r²SCAN run on HfO2 in No. 14, baddeleyite phase, a < b < c, β = 100°, uniaxial compression along [001], all other stress components relaxed finished: transverse strain (along [010], at 0.8% compressive strain) = 0.3 %, transverse strain (along [010], at 2% compressive strain) = 0.7 %, transverse strain (along [010], at 4% compressive strain) = 1.2 %, transverse strain (along [010], at 6% compressive strain) = 1.7 %, transverse strain (along [010], at 8% compressive strain) = 2.1 %, transverse strain (along [010], at 10% compressive strain) = 2.4 %